Simulation summary

According to r²SCAN, TaLi6NaO6 (R-3m, no. 166) has an electron mass (in the ab plane) of 0.60 m_e and an electron mass (along c) of 1.6 m_e.